Computed values

PBEsol gives Sc3Al5Ir4Co2Ni2 [Pm] a DOS within ~0.4 eV of EF of 0.488 states/eV per atom, a spin polarization around the Fermi energy of 3.99 %, a maximum spin magnetic moment on a single atom of 0.479 μB and an excess enthalpy over a mechanical mixture of R-3m Sc4Ir2CoNi and R-3m Al4Ir2CoNi of -6.417 meV/atom.
HSE06 gives a calcium atom occupying a vanadium lattice site in CsCl-type RuV (12.5% Ca doping) a DOS within ~0.4 eV of EF of 0.447 states/eV per atom, a spin polarization around the Fermi energy of 66.49 %, a cell spin magnetic moment of 5.734 μB and a maximum spin magnetic moment on a single atom of 1.705 μB.
HSE06 gives a silver atom occupying a ruthenium lattice site in GaIr6Ru [P4/mmm] (substituted fraction x = 1/4) a DOS within ~0.4 eV of EF of 0.575 states/eV per atom.
BEEF-vdW predicts that a neutral Au vacancy (site 1 of 4) in Mg2Au9Zn [P4/mmm] (24-atom cell) has a DOS within ~0.4 eV of EF of 0.270 states/eV per atom.
vdW-DF3-opt2 predicts that a nickel atom occupying a palladium lattice site in Ca2PdPt [Fm-3m] (substituted fraction x = 1/8) has a DOS within ~0.4 eV of EF of 0.313 states/eV per atom.
PBEsol predicts that a neutral palladium vacancy (9-fold site) in Pd3Se [P1] (32-atom supercell) has a DOS within ~0.4 eV of EF of 0.504 states/eV per atom.
r2SCAN predicts that Cu3Ga9In2La6Zn10 [P2] (near pair) (remark: doubtful: the average over energy may be far from the value at the Fermi level itself, and can even change the other way) has a DOS within ~0.4 eV of EF of 0.363 states/eV per atom.
vdW-DF2 gives Ag substituting for Cu in BaCuBi [P-6m2] (1 in 8) a DOS within ~0.4 eV of EF of 0.294 states/eV per atom.
r2SCAN gives an arsenic atom occupying a germanium lattice site (next to 2 Ge and 6 Sc) in scandium digermanide (ScGe2) [Cmcm] (substituted fraction x = 1/36) (remark: doubtful) a DOS within ~0.4 eV of EF of 0.353 states/eV per atom.
r2SCAN predicts that GaNi14V [P4/mmm] (remark: doubtful) has a DOS within ~0.4 eV of EF of 0.995 states/eV per atom, a spin polarization around the Fermi energy of -64.12 % and a maximum spin magnetic moment on a single atom of 0.957 μB.
PBEsol predicts that Ag8Au3 [C2/m] has a DOS within ~0.4 eV of EF of 0.260 states/eV per atom, a Voigt–Reuss–Hill shear modulus of 35.58 GPa, a modulus of elasticity (Hill average) of 98.06 GPa, a VRH Poisson's ratio of 0.378, a longitudinal sound velocity vl (polycrystalline) of 3.716 km s⁻¹ and a transverse acoustic velocity vT in polycrystalline form of 1.646 km s⁻¹.
HSE06 predicts that a gold atom occupying a palladium lattice site (14-fold site) in BPd3 [Pnma] (substituted fraction x = 1/24) has a DOS within ~0.4 eV of EF of 0.277 states/eV per atom.